Simulation summary

Within HSE06, BaCa3La2Nb2O12 in Pm is found to have an average distance d_avg from Ba to the 5 nearest atoms of 2.644 angstrom and an average distance d_avg from Ca to the 5 nearest atoms of 2.424 angstrom.
Within PBEsol, BaSrAl4O8 in P1, no. 1 is found to have an average distance d_avg from Ba to the 5 nearest atoms of 2.719 angstrom.